Calculated properties

Q: What does r2SCAN give for Pb2CdSSe2 (I4mm)?
A: The formation enthalpy is -0.66 eV/atom.

Q: What does WC give for Y3Zn2Ga (P4/mmm)?
A: The average DOS within approximately ±0.2 eV of the Fermi level is 0.889 states/eV per atom.

Task: estimate the PBEsol result for Ag substituting for Mg (13-fold site) in Mg2Hf2Pt3 (R3m) (1 in 8) (remark: doubtful).
Answer: average DOS within approximately ±0.4 eV of the Fermi level 0.414 states/eV per atom

Task: estimate the HSE06 result for a (100)-cut slab of BaIn3Bi (about 7 Å thick, with lead in place of the outermost indium).
Answer: theoretical band-gap energy 0.00 eV

Task: estimate the r2SCAN result for a neutral chromium vacancy in AgCr4AlS8 (F-43m) (cell size N_atoms = 28) (remark: not the ground state).
Answer: total spin magnetic moment of the cell 18 μB and maximum atom-resolved spin moment 2.885 μB

Task: estimate the r2SCAN result for a neutral B interstitial in La2Pd6Zn (P-3m1) (27-atom cell).
Answer: largest displacement of a host atom 0.337 Å

Q: What does HSE06 give for ordered HgS0.125Te0.875 (Fmm2)?
A: The theoretical E_LUMO − E_HOMO is 0.140 eV.

Task: estimate the r2SCAN+D3(BJ) result for fluorine-site oxygen (1-fold site) in cesium tetrafluoroantimonate(III) (CsSbF4) (C2) (substitution level 1/16).
Answer: theoretical largest eigenvalue gap in the neighborhood of the Fermi level 2.594 eV and theoretical E_LUMO − E_HOMO 1.332 eV

Task: estimate the r2SCAN result for indium-site tin in Cu4In (C2/c) (substitution level 1/6).
Answer: length of lattice vector a 6.659 Å, cell parameter along the b axis 12.53 Å, lattice parameter c 4.067 Å, avg. dopant–NN distance (13 neighbors) 2.749 Å and volumetric strain based on volume per atom 0.136 %

Q: What does HSE06 give for a (101)-cut slab of Sr6Sb3O2 (about 15 Å thick, orientation given in the ordered crystal's axes, with sulfur in place of the outermost oxygen)?
A: The theoretical band-gap energy is 0.00 eV.

Q: What does r2SCAN give for In7PbO12 (P1) (intermediate defect pair)?
A: The shortest Pb–Pb distance is 3.990 Å.

Q: What does PBEsol give for MgBe3Po4 (P-43m)?
A: The extraordinary minus ordinary refractive index is 0.000.